Calculated properties

At the DFT-r2SCAN level, Ge1 O8 Pb1 Si2 [P3, trigonal] shows a formation enthalpy of -2.06 eV/atom. At the DFT-PBE level, PbPN3 [Amm2] (remark: doubtful: it includes the strain energy of another functional's geometry) shows a formation enthalpy of 0.51 eV/atom. According to optB88-vdW, InGa3SeS3 [P3m1] (-0.8% biaxial strain in the (0001) plane) has a V/N of 24.3 Å³ per atom. At the rVV10 level, a two-dimensional structure of Br1 P1 Ta1 shows a near-Fermi-level density of states (DOS, window half-width ≈ 0.2 eV) of 0.895 states/eV per atom.